DFT results

crystal, space group, system, functional, remark, result
W₂Se₃S, Cm, "2D sheet, 1 ML", HSE06@PBE, doubtful, E_vac − E_CBM 3.04 eV
tantalum tungsten sulfide (TaWS₄), P-6m2, "substitutional In on the Ta site, on 1 of 4 sublattice sites", vdW-DF-C09, -, density of states within about 0.4 eV of the Fermi energy 0.243 states/eV per atom
tetragonal γ-AlLiO₂, -, "(001) slab, 6.3 Å slab", PBE, -, E_vac − E_CBM 2.50 eV
hafnium platinum silicide (HfPtSi₂), Pmn2₁, -, PBE, -, formation enthalpy -0.62 eV atom⁻¹
Zr₄CN₃, C2/m, "(010) slab, 4.8 Å slab", PBEsol, -, avg. NN distance rNN 2.114 angstrom; distance between the top and bottom atomic planes of the slab 3.056 angstrom; closest atom–atom distance 2.052 angstrom
AgCuAl, I4mm, -, MACE-MPA-0 (machine-learned potential), -, volume per atom 14.7 Å^3/atom
GaTeCl, Pnnm, -, r2SCAN+D3(BJ)-ATM, -, electron band mass 0.48 m₀
Si₃C₂Ge, I-4m2, "(100) slab, 9.8 Å slab", revPBE+D3(BJ), doubtful: it includes the strain energy of another functional's geometry, E_surf 1.55 J m-2
titanium arsenide (TiAs), P6₃/mmc, -, PBEsol, -, density of states within about 0.4 eV of the Fermi energy 0.539 states/eV per atom
In2Al3Sb5, Cm, "Ga substituting for In (site 1 of 2), 1 in 6", HSE06@PBE, -, calculated largest energy gap near the Fermi level 0.961 eV; calculated energy of the lowest unoccupied state relative to the highest occupied state 0.961 eV
CsK3I2Br2, I4/mmm, -, MS2, -, electron band mass 0.41 m₀
LaRuSi, P4/nmm, "Sb substituting for Si, 1 in 8", PBEsol, -, density of states within about 0.4 eV of the Fermi energy 0.671 states/eV per atom
indium phosphide (InP), -, "slab cut parallel to the (10-10) plane, around 10 angstroms thick, outermost phosphorus swapped out for nitrogen", PBE, -, workfunction 4.59 eV
Ta₆AuAg intermetallic, Pm-3, "substitutional Pd on the Ag site, on 1 of 4 sublattice sites", PBEsol, -, unit cell dimension a 5.174 angstrom; average bond length at the dopant site (12 nearest neighbors) 2.877 angstrom; change in cell volume per atom -0.337 %
BiSb₃Se₂Te₄, Cm, "2D sheet, 1 ML", PBE+D3(BJ), doubtful, hole effective mass (harmonic mean over directions) 0.232 m₀
lanthanum silicide (La₃Si₂), P4/mbm, "substitutional Ge on the Si site, on 1 of 12 sublattice sites", r2SCAN, -, unit cell dimension a 7.940 angstrom; c-axis lattice parameter 4.487 angstrom; ⟨dNN⟩ at the dopant site 2.524 angstrom; change in cell volume per atom 0.160 %